DFT results

Formula  Space group  Theory  Result
cerium zirconium titanium nitride Ce2ZrTiN5  Cmc21  r²SCAN  electric field gradient V_zz at Zr 5.61 ×10²¹ V/m²; EFG asymmetry parameter η at the Zr site 0.02; modulus of the zirconium nuclear quadrupole coupling e²Qq/h 23.9 MHz; position of the highest-frequency peak in the zirconium NQR spectrum 7.16 MHz; electric field gradient V_zz at Ti 3.81 ×10²¹ V/m²; EFG asymmetry parameter η at the Ti site 0.57
Ag6SbO6  P-31c  r²SCAN  electric field gradient V_zz at Sb -0.93 ×10²¹ V/m²; EFG asymmetry parameter η at the Sb site 0.00; modulus of the antimony nuclear quadrupole coupling e²Qq/h 12.2 MHz; position of the highest-frequency peak in the antimony NQR spectrum 3.65 MHz; electric field gradient V_zz at O 6.38 ×10²¹ V/m²; EFG asymmetry parameter η at the O site 0.54
C24H24MnN6O4  P-1  r²SCAN+rVV10  electric field gradient V_zz at Mn 1.95 ×10²¹ V/m²; EFG asymmetry parameter η at the Mn site 0.30; modulus of the manganese nuclear quadrupole coupling e²Qq/h 15.6 MHz; position of the highest-frequency peak in the manganese NQR spectrum 4.59 MHz
lautarite (CaI2O6)  -  r²SCAN  electric field gradient V_zz at Ca -2.46 ×10²¹ V/m²; EFG asymmetry parameter η at the Ca site 0.72; modulus of the calcium nuclear quadrupole coupling e²Qq/h 2.43 MHz; position of the highest-frequency peak in the calcium NQR spectrum 0.492 MHz
LiNaGe2Cl6  R3  r²SCAN+rVV10  electric field gradient V_zz at Na 0.073 ×10²¹ V/m²; EFG asymmetry parameter η at the Na site 0.00; modulus of the sodium nuclear quadrupole coupling e²Qq/h 0.184 MHz; position of the highest-frequency peak in the sodium NQR spectrum 0.092 MHz; electric field gradient V_zz at Li 0.043 ×10²¹ V/m²; EFG asymmetry parameter η at the Li site 0.00
Ca-Ag-Sn compound Ca2AgSn5  I-42m  r²SCAN  electric field gradient V_zz at Ca -0.56 ×10²¹ V/m²; EFG asymmetry parameter η at the Ca site 0.70; modulus of the calcium nuclear quadrupole coupling e²Qq/h 0.551 MHz; position of the highest-frequency peak in the calcium NQR spectrum 0.112 MHz; electric field gradient V_zz at Ag -4.00 ×10²¹ V/m²; EFG asymmetry parameter η at the Ag site 0.00
BeRb2SiTe4  Fddd  r²SCAN+rVV10  electric field gradient V_zz at Rb 2.67 ×10²¹ V/m²; EFG asymmetry parameter η at the Rb site 0.36; modulus of the rubidium nuclear quadrupole coupling e²Qq/h 8.62 MHz; position of the highest-frequency peak in the rubidium NQR spectrum 4.41 MHz; electric field gradient V_zz at Be 0.061 ×10²¹ V/m²; EFG asymmetry parameter η at the Be site 0.03
Fe2CuI6Br2  P-1  r²SCAN+U+rVV10  electric field gradient V_zz at Cu -5.80 ×10²¹ V/m²; EFG asymmetry parameter η at the Cu site 0.03; modulus of the copper nuclear quadrupole coupling e²Qq/h 30.8 MHz; position of the highest-frequency peak in the copper NQR spectrum 15.4 MHz; electric field gradient V_zz at Fe -4.39 ×10²¹ V/m²; EFG asymmetry parameter η at the Fe site 0.58